DFT results

[HSE] N-incorporated SiO2 on the polar surfaces of 4H-SiC, Si atom (bonded to 3 O at 1.60 to 1.62 Å and 1 N at 1.86 Å; 2.4 Å from the defect's centre; 2.6 Å into the amorphous SiO2 from the interface at the Si face (0001) of 4H-SiC) at interstitial H (charge +1; 1.4 Å into the amorphous SiO2 from the interface at the Si face (0001) of 4H-SiC) in a stack (remark: one small model of the interface): ground-state IAO charge of Si = 1.75 e
[HSE] HfO2/SiO2 on Si0.75Ge0.25(001) strained to Si, Si atom (bonded to 1 H at 1.48 Å and 3 Si at 2.32 to 2.35 Å; bonded to the added H; 4.7 Å into the Si0.75Ge0.25 from the Si0.75Ge0.25/SiO2 interface at the channel's upper face) at N on Si's site with added H (charge 0; 3.2 Å into the Si0.75Ge0.25 from the Si0.75Ge0.25/SiO2 interface at the channel's upper face) in a stack (remark: one small model of the interface; the alloy is an ordered stand-in): ground-state IAO charge of Si = 0.07 e
[HSE] layer of SiO2 on top of Si3N4, Si atom (bonded to 3 O at 1.62 to 1.68 Å and 1 Si at 2.48 Å; 1.3 Å from the defect's centre; 3.9 Å into the amorphous SiO2 from the interface) at an O vacancy (charge 0; 5.1 Å into the amorphous SiO2 from the interface) in a stack (remark: one small model of the interface): ground-state IAO charge of Si = 1.39 e